Simulation summary

orthorhombic Na2NiP2 in Cmcm by HSE06 => calculated band gap 1.02 eV